Simulation summary

Formula, Symmetry, Theory, Result
RbNa3Lu4Hf2O12, C2/m, DFT-r2SCAN, shear modulus of elasticity 33 GPa; Young's modulus 84 GPa
Ta2HfY2Ge4, P21, DFT-r2SCAN, compression modulus 134 GPa